{"compound": "Ge dangling bond with three Ge back-bonds in the near-interface region of Ge(001) covered by HfO2", "system": "0.6 Å into the Ge from interface 1, the upper (001) face of Ge against HfO2, total charge +1, reaction: Ge-H + H on an anion → bare Ge + H2", "method": "DFT-r2SCAN", "remark": "one path at one site in one model; an end point may not be fully relaxed; more than one step, with one saddle converged; not checked against measurements", "E_TS − E_IS [eV]": 2.25}
{"compound": "Si dangling bond with three C back bonds near the interface of SiO2 on 4H-SiC{0001} polar faces", "system": "0.8 Å into the 4H-SiC from interface 1, the Si face, (0001), of 4H-SiC against SiO2, total charge 0, reaction: Si-H + H′2 → Si-H′ + HH′", "method": "RPBE", "remark": "one path at one site in one model; an end point may not be fully relaxed; the reactants have a lower arrangement; the same calculation in HSE06 missed its lab check", "E_TS − E_IS [eV]": 2.52}
{"compound": "a regular Si-N bond near the interface of nitrided SiO2 on Si(001)", "system": "1.5 Å into the amorphous SiO2 from interface 1, total charge 0, reaction: Si-N + NH3 → Si-NH2 + H-N", "method": "DFT-HSE06", "remark": "one path at one site in one model; not checked against measurements", "E_TS − E_IS [eV]": 0.78, "E_a,rev [eV]": 0.33, "ΔE_rxn [eV]": 0.46}
{"compound": "an O vacancy near the interface of SiO2 on Si0.75Ge0.25(001) strained to Si", "system": "0.9 Å into the Si0.75Ge0.25 from interface 1, total charge 0, reaction: among the atoms of Si-Si + NH3, a step that breaks N-H and forms Si-H", "method": "r²SCAN+rVV10", "remark": "one path at one site in one model; a more direct path may be much lower; not checked against measurements", "E_TS − E_IS [eV]": 0.47, "E_a,rev [eV]": 0.85}
{"compound": "an O vacancy near the interface of GeO2 on Ge(001)", "system": "1.9 Å into the amorphous GeO2 from interface 1, total charge 0, reaction: Ge-Ge + H2O → Ge-OH + H-Ge", "method": "HISS", "remark": "one path at one site in one model; may include a change elsewhere in the stack; more than one step, with one saddle converged; not checked against measurements", "E_TS − E_IS [eV]": 1.95}
{"compound": "threefold-coordinated Si atom with one dangling bond and three O neighbours, near the interface between SiO2 and Si0.5Ge0.5(001) strained to the Si lattice", "system": "3.6 Å into the amorphous SiO2 from interface 2, total charge 0, reaction: Si-H + NH3 → Si-NH2 + H2", "method": "HISS", "remark": "one path at one site in one model; an end point may not be fully relaxed; the reactants have a lower arrangement; not checked against measurements", "E_TS − E_IS [eV]": 1.57}
{"compound": "an O vacancy near the interface of amorphous SiO2 on β-Ga2O3(-201)", "system": "6.1 Å into the β-Ga2O3 from interface 1, total charge +1, reaction: H in the O vacancy → the vacancy + H on a nearby anion", "method": "DFT-r2SCAN", "remark": "one path at one site in one model; not checked against measurements", "E_TS − E_IS [eV]": 1.72, "E_a,rev [eV]": 0.92, "ΔE_rxn [eV]": 0.80}
{"compound": "O vacancy near the a-Al2O3/ZnO(11-20) interface", "system": "3.8 Å into the ZnO from interface 1, total charge 0, reaction: the O vacancy + H2 → 2 H on its cations", "method": "r²SCAN+rVV10", "remark": "one path at one site in one model; not checked against measurements", "E_TS − E_IS [eV]": 0.25, "E_a,rev [eV]": 1.54, "ΔE_rxn [eV]": -1.29}